At the r2SCAN+rVV10//rev-vdW-DF2 level, C2H5* on Ru(10-11) (0.93 nm² cell) shows a mean formation energy per adsorbate (7.6 per nm², against CH4(g) and H2(g)) of 1.08 eV, a mean formation energy per adsorbate (8.6 per nm², against CH4(g) and H2(g)) of 1.32 eV and a mean formation energy per adsorbate (9.7 per nm², against CH4(g) and H2(g)) of 1.57 eV. At the rev-vdW-DF2 level, atomic Si adsorbed on Ni-terminated δ-Ni2Si(100) (axes b < a < c) (1.05 nm² cell) (remark: not checked against measurements) shows a mean formation energy per adsorbate (1.0 per nm², against SiH4(g) and H2(g)) of -0.67 eV, a mean formation energy per adsorbate (3.8 per nm², against SiH4(g) and H2(g)) of -0.71 eV, a mean formation energy per adsorbate (7.6 per nm², against SiH4(g) and H2(g)) of -0.69 eV, a mean formation energy per adsorbate (9.6 per nm², against SiH4(g) and H2(g)) of -0.62 eV, a mean formation energy per adsorbate (11.5 per nm², against SiH4(g) and H2(g)) of -0.59 eV and a mean formation energy per adsorbate (13.4 per nm², against SiH4(g) and H2(g)) of -0.55 eV. At the rev-vdW-DF2 level, an adlayer of CH3O on Cu(111) (0.9 nm² cell) (remark: a forced packing, past saturation) shows a mean formation energy per adsorbate (12.2 per nm², against CH4(g), H2O(g) and H2(g)) of 1.87 eV. According to rev-vdW-DF2, C/Mo3Si(110) adlayer system with atomic C on the Si termination (1.35 nm² cell) (remark: not checked against measurements) has a mean formation energy per adsorbate (0.7 per nm², against CH4(g) and H2(g)) of 2.40 eV. At the optB88-vdW//rev-vdW-DF2 level, an adlayer of Cp on Si-terminated MnP-type RhSi(011) (axes b < a < c) (1.58 nm² cell) (remark: not checked against measurements) shows a mean formation energy per adsorbate (0.6 per nm², against CH4(g) and H2(g)) of 4.95 eV, a mean formation energy per adsorbate (1.3 per nm², against CH4(g) and H2(g)) of 5.07 eV, a mean formation energy per adsorbate (1.9 per nm², against CH4(g) and H2(g)) of 5.10 eV, a mean formation energy per adsorbate (2.5 per nm², against CH4(g) and H2(g)) of 5.06 eV, a mean formation energy per adsorbate (3.2 per nm², against CH4(g) and H2(g)) of 5.11 eV and a mean formation energy per adsorbate (3.8 per nm², against CH4(g) and H2(g)) of 5.19 eV. According to r2SCAN+rVV10//rev-vdW-DF2, a layer of surface-bound SiH3 on (131)-oriented C54-TiSi2 with silicon–titanium termination (unit cell with a < b < c) (1.11 nm² cell) (remark: not checked against measurements; at best metastable in rev-vdW-DF2) has a mean formation energy per adsorbate (7.2 per nm², against SiH4(g) and H2(g)) of -0.67 eV. At the RPBE//rev-vdW-DF2 level, adsorbed layer of O atoms on Al/Rh-terminated RhAl(110) (1.01 nm² cell) (remark: not checked against measurements; the surface itself rearranges; at best metastable in rev-vdW-DF2; lies above a mixture of thinner and denser layers in rev-vdW-DF2; may be far too high, as forms that rebuild the surface were set aside) shows a mean formation energy per adsorbate (13.8 per nm², against O2(g)) of -2.03 eV. According to RPBE//rev-vdW-DF2, an adsorbed acac layer on Ni/Si-terminated NiSi(111) (1.16 nm² cell, acac: acetylacetonate) (remark: not checked against measurements; lies above a mixture of thinner and denser layers in rev-vdW-DF2) has a mean formation energy per adsorbate (3.5 per nm², against CH4(g), H2O(g) and H2(g)) of 6.52 eV. According to optB88-vdW//rev-vdW-DF2, OH on NiAl(110) with mixed Al/Ni termination (0.94 nm² cell) (remark: not checked against measurements; lies above a mixture of thinner and denser layers in rev-vdW-DF2) has a mean formation energy per adsorbate (4.3 per nm², against H2O(g) and H2(g)) of -0.94 eV, a mean formation energy per adsorbate (6.4 per nm², against H2O(g) and H2(g)) of -0.94 eV and a mean formation energy per adsorbate (8.5 per nm², against H2O(g) and H2(g)) of -0.97 eV. According to optB88-vdW//rev-vdW-DF2, N/Mo5Si3(110) adlayer system with atomic N on the Si termination (1.01 nm² cell) (remark: not checked against measurements; the surface itself rearranges; lies above a mixture of thinner and denser layers in rev-vdW-DF2) has a mean formation energy per adsorbate (9.9 per nm², against N2(g)) of -0.56 eV, a mean formation energy per adsorbate (11.9 per nm², against N2(g)) of -0.71 eV, a mean formation energy per adsorbate (13.9 per nm², against N2(g)) of -0.78 eV and a mean formation energy per adsorbate (16.9 per nm², against N2(g)) of -0.68 eV. At the r2SCAN+rVV10//rev-vdW-DF2 level, SiF on CoSi2(110) with mixed Co/Si termination (1.21 nm² cell) (remark: not checked against measurements; at best metastable in rev-vdW-DF2) shows a mean formation energy per adsorbate (12.4 per nm², against HF(g), SiH4(g) and H2(g)) of -1.61 eV. At the r2SCAN+rVV10//rev-vdW-DF2 level, an atomic zirconium overlayer on ZrSi2(021) (Si termination, c < a < b) (0.92 nm² cell) (remark: not checked against measurements; at best metastable in rev-vdW-DF2; lies above a mixture of thinner and denser layers in rev-vdW-DF2; may be too high, as it was run without spin) shows a mean formation energy per adsorbate (2.2 per nm², against Zr(s)) of -0.32 eV. At the rev-vdW-DF2 level, H/γ-TiAl(110) (Al-terminated) (1.37 nm² cell) (remark: not checked against measurements) shows a mean formation energy per adsorbate (13.1 per nm², against H2(g)) of -0.33 eV, a mean formation energy per adsorbate (17.5 per nm², against H2(g)) of -0.26 eV, a mean formation energy per adsorbate (21.9 per nm², against H2(g)) of -0.21 eV and a mean formation energy per adsorbate (23.4 per nm², against H2(g)) of -0.20 eV. According to r2SCAN+rVV10//rev-vdW-DF2, an adlayer of atomic O on W(110) (1.14 nm² cell) (remark: the surface itself rearranges; at best metastable in rev-vdW-DF2) has a mean formation energy per adsorbate (19.3 per nm², against O2(g)) of -3.47 eV. According to rev-vdW-DF2, an atomic C adlayer on the Sc/Si-terminated ScSi(010) surface (c < a < b) (1.16 nm² cell) (remark: not checked against measurements; lies above a mixture of thinner and denser layers in rev-vdW-DF2) has a mean formation energy per adsorbate (3.4 per nm², against CH4(g) and H2(g)) of 2.19 eV and a mean formation energy per adsorbate (5.2 per nm², against CH4(g) and H2(g)) of 2.18 eV. According to r2SCAN+rVV10//rev-vdW-DF2, an adlayer of SiH3 on the Si-terminated (111) surface of NiSi2 (1.15 nm² cell) (remark: not checked against measurements) has a mean formation energy per adsorbate (0.9 per nm², against SiH4(g) and H2(g)) of -0.75 eV, a mean formation energy per adsorbate (2.6 per nm², against SiH4(g) and H2(g)) of -0.70 eV, a mean formation energy per adsorbate (4.3 per nm², against SiH4(g) and H2(g)) of -0.66 eV, a mean formation energy per adsorbate (5.2 per nm², against SiH4(g) and H2(g)) of -0.60 eV, a mean formation energy per adsorbate (6.1 per nm², against SiH4(g) and H2(g)) of -0.56 eV and a mean formation energy per adsorbate (6.9 per nm², against SiH4(g) and H2(g)) of -0.48 eV. According to r2SCAN+rVV10//rev-vdW-DF2, SiF on CsCl-type RuSi(110) with mixed Ru/Si termination (0.97 nm² cell) (remark: not checked against measurements; the surface itself rearranges; at best metastable in rev-vdW-DF2) has a mean formation energy per adsorbate (14.4 per nm², against HF(g), SiH4(g) and H2(g)) of -1.20 eV. At the r2SCAN+rVV10//rev-vdW-DF2 level, an adlayer of atomic N on Si-terminated HfSi(210) (axes b < c < a) (1.07 nm² cell) (remark: not checked against measurements) shows a mean formation energy per adsorbate (0.9 per nm², against N2(g)) of -1.43 eV, a mean formation energy per adsorbate (3.7 per nm², against N2(g)) of -1.39 eV, a mean formation energy per adsorbate (5.6 per nm², against N2(g)) of -1.39 eV and a mean formation energy per adsorbate (7.5 per nm², against N2(g)) of -1.39 eV. According to RPBE//rev-vdW-DF2, an adlayer of atomic O on Si-terminated TaSi2(10-12) (1.53 nm² cell) (remark: not checked against measurements; the surface itself rearranges) has a mean formation energy per adsorbate (13.8 per nm², against O2(g)) of -3.30 eV and a mean formation energy per adsorbate (15.7 per nm², against O2(g)) of -3.26 eV. According to optB88-vdW//rev-vdW-DF2, an adlayer of atomic Sc on Al/Sc-terminated Al3Sc(111) (1.16 nm² cell) (remark: not checked against measurements; at best metastable in rev-vdW-DF2; lies above a mixture of thinner and denser layers in rev-vdW-DF2; the program warned about an electronic state) has a mean formation energy per adsorbate (12.1 per nm², against Sc(s)) of 0.19 eV. At the rev-vdW-DF2 level, P-adatom-covered β-Mo2N(001) (Mo/N-terminated) (1.08 nm² cell) (remark: not checked against measurements) shows a mean formation energy per adsorbate (0.9 per nm², against PH3(g) and H2(g)) of -2.51 eV, a mean formation energy per adsorbate (3.7 per nm², against PH3(g) and H2(g)) of -2.29 eV, a mean formation energy per adsorbate (5.6 per nm², against PH3(g) and H2(g)) of -2.04 eV, a mean formation energy per adsorbate (9.3 per nm², against PH3(g) and H2(g)) of -1.35 eV, a mean formation energy per adsorbate (13.0 per nm², against PH3(g) and H2(g)) of -0.98 eV and a mean formation energy per adsorbate (16.7 per nm², against PH3(g) and H2(g)) of -0.75 eV. At the RPBE//rev-vdW-DF2 level, an adlayer of Cp on Si-terminated TiSi(210) (axes b < c < a) (1.95 nm² cell) (remark: not checked against measurements) shows a mean formation energy per adsorbate (0.5 per nm², against CH4(g) and H2(g)) of 6.10 eV, a mean formation energy per adsorbate (1.0 per nm², against CH4(g) and H2(g)) of 6.10 eV, a mean formation energy per adsorbate (1.5 per nm², against CH4(g) and H2(g)) of 6.17 eV, a mean formation energy per adsorbate (2.1 per nm², against CH4(g) and H2(g)) of 6.21 eV and a mean formation energy per adsorbate (2.6 per nm², against CH4(g) and H2(g)) of 6.45 eV. According to optB88-vdW//rev-vdW-DF2, the CN adlayer on the N-terminated ε-TaN(10-11) surface (1.12 nm² cell) (remark: not checked against measurements; at best metastable in rev-vdW-DF2; a forced packing, past saturation; lies above a mixture of thinner and denser layers in rev-vdW-DF2) has a mean formation energy per adsorbate (11.6 per nm², against CH4(g), NH3(g) and H2(g)) of 2.53 eV. According to r2SCAN+rVV10//rev-vdW-DF2, OH* on Mo(321) (1.11 nm² cell) (remark: at best metastable in rev-vdW-DF2) has a mean formation energy per adsorbate (16.2 per nm², against H2O(g) and H2(g)) of -1.41 eV. According to RPBE//rev-vdW-DF2, Al(CH3)* on Ir(111) (1.03 nm² cell) (remark: not checked against measurements; a forced packing, past saturation) has a mean formation energy per adsorbate (11.6 per nm², against Al(s), CH4(g) and H2(g)) of 0.06 eV. According to RPBE//rev-vdW-DF2, CH3CH(CH3)O on Ti5Si3(0001) with mixed Si/Ti termination (1.44 nm² cell) (remark: not checked against measurements; its magnetic state may differ from rev-vdW-DF2's; the program warned about an electronic state) has a mean formation energy per adsorbate (0.7 per nm², against CH4(g), H2O(g) and H2(g)) of 0.94 eV, a mean formation energy per adsorbate (1.4 per nm², against CH4(g), H2O(g) and H2(g)) of 0.97 eV, a mean formation energy per adsorbate (2.8 per nm², against CH4(g), H2O(g) and H2(g)) of 1.26 eV, a mean formation energy per adsorbate (3.5 per nm², against CH4(g), H2O(g) and H2(g)) of 1.46 eV, a mean formation energy per adsorbate (4.2 per nm², against CH4(g), H2O(g) and H2(g)) of 1.66 eV and a mean formation energy per adsorbate (4.9 per nm², against CH4(g), H2O(g) and H2(g)) of 1.92 eV. At the optB88-vdW//rev-vdW-DF2 level, Cl/Al3Ta(110) adlayer system with atomic Cl on the Al termination (1.4 nm² cell) (remark: not checked against measurements; lies above a mixture of thinner and denser layers in rev-vdW-DF2) shows a mean formation energy per adsorbate (5.7 per nm², against Cl2(g)) of -2.31 eV. At the rev-vdW-DF2 level, an adlayer of atomic Cl on Rh(211) (1.07 nm² cell) (remark: the surface itself rearranges) shows a mean formation energy per adsorbate (11.2 per nm², against Cl2(g)) of -1.58 eV, a mean formation energy per adsorbate (12.2 per nm², against Cl2(g)) of -1.47 eV, a mean formation energy per adsorbate (13.1 per nm², against Cl2(g)) of -1.36 eV and a mean formation energy per adsorbate (15.0 per nm², against Cl2(g)) of -1.10 eV. According to RPBE//rev-vdW-DF2, an adlayer of CHC on the Si-terminated (10-12) surface of NbSi2 (1.53 nm² cell) (remark: not checked against measurements) has a mean formation energy per adsorbate (0.7 per nm², against CH4(g) and H2(g)) of 2.78 eV, a mean formation energy per adsorbate (2.6 per nm², against CH4(g) and H2(g)) of 2.94 eV, a mean formation energy per adsorbate (3.3 per nm², against CH4(g) and H2(g)) of 3.02 eV and a mean formation energy per adsorbate (3.9 per nm², against CH4(g) and H2(g)) of 3.13 eV. According to optB88-vdW//rev-vdW-DF2, BH* on Co(0001) (0.85 nm² cell) (remark: not checked against measurements) has a mean formation energy per adsorbate (1.2 per nm², against BH3(g) and H2(g)) of -1.16 eV, a mean formation energy per adsorbate (4.7 per nm², against BH3(g) and H2(g)) of -1.38 eV, a mean formation energy per adsorbate (7.1 per nm², against BH3(g) and H2(g)) of -1.40 eV, a mean formation energy per adsorbate (11.8 per nm², against BH3(g) and H2(g)) of -1.35 eV, a mean formation energy per adsorbate (14.1 per nm², against BH3(g) and H2(g)) of -1.35 eV and a mean formation energy per adsorbate (18.8 per nm², against BH3(g) and H2(g)) of -1.30 eV. According to rev-vdW-DF2, an adlayer of CHC on the Al-terminated (110) surface of Al3Ti (1.4 nm² cell) (remark: not checked against measurements; the surface itself rearranges) has a mean formation energy per adsorbate (4.3 per nm², against CH4(g) and H2(g)) of 2.84 eV, a mean formation energy per adsorbate (5.0 per nm², against CH4(g) and H2(g)) of 2.86 eV, a mean formation energy per adsorbate (5.7 per nm², against CH4(g) and H2(g)) of 2.94 eV and a mean formation energy per adsorbate (7.1 per nm², against CH4(g) and H2(g)) of 3.05 eV. According to rev-vdW-DF2, atomic Al adsorbed on Al/Co-terminated CoAl(110) (0.91 nm² cell) (remark: not checked against measurements) has a mean formation energy per adsorbate (14.3 per nm², against Al(s)) of -0.50 eV and a mean formation energy per adsorbate (15.4 per nm², against Al(s)) of -0.44 eV.